Calculated properties

With r²SCAN, we obtain for intermetallic YRh₂Zn₂ [P4/mbm] a rigidity modulus of 56.6 GPa, a Young's modulus (Y) of 150 GPa, a Poisson ratio of 0.32, a theoretical density of 8.85 g/cc, a B of 141 GPa and a universal anisotropy of 0.26.
Calculations on In₂SnGeBr₆ [P4mm] with r²SCAN+rVV10 yield an electric field gradient V_zz at Ge of -6.62 ×10²¹ V/m², an asymmetry parameter of the electric field gradient at Ge of 0.00, an unsigned quadrupole coupling constant (QCC) of Ge of 31.4 MHz and a frequency of the uppermost Ge NQR line of 5.23 MHz.
Calculations on AuAlBi [P4/nmm] with r²SCAN yield a real part ε_1 of the complex permittivity for 633 nm light of -15 and an ε_2 at 633 nm of 26.
Calculations on the francium gallium selenide FrGaSe₂ [C2/c] with r²SCAN+rVV10 yield an effective mass of electrons of 0.62 m_0.